Calculated properties

At the r²SCAN+rVV10 level, K₂ThSnS₄ in P2/m shows a VB1–VB2 splitting of 1.41 eV.
At the r2SCAN meta-GGA level, YTaPt₂Sn₂ in Pmn2₁ shows a VB1–VB2 splitting of 0.07 eV.